Calculated properties

rev-vdW-DF2 gives MoCl4 adsorbed on the Mo(321) surface precovered with 10.8 × 10^14 O atoms/cm² (1.11 nm² cell) (remark: the layer rearranges into a higher form than its reference, and a lower one may exist; it may split as it lands) a shortest bond between an Mo atom of the adsorbate and an Mo atom of the surface of 2.49 Å, a closest Cl(ads)–Mo(surf) contact of 2.47 Å and a r_max(Mo–Cl), adsorbate-internal bonds of 2.56 Å.